Simulation summary

1. Cd4Mg2Se2S3Te [Cm, no. 8], +1.8% shear deformation between [100] and [010]: r2SCAN effective mass of electrons 0.16 mₑ